We ran GGA-PBE on CCrLi [F-43m, #216] and found that its cell volume per atom is 9.2 Å³ per atom.
We ran r²SCAN on BHMg2Ni6 [P4/mmm, #123] and found that its cell volume per atom is 10.4 Å³ per atom.
We ran GGA-PBE on BFeMo [Pnma, #62] (non-spin-polarized) and found that its cell volume per atom is 10.3 Å³ per atom.
We ran GGA-PBE on chromium antimony trisulfide [Pnma, #62] and found that its cell volume per atom is 20.7 Å³ per atom.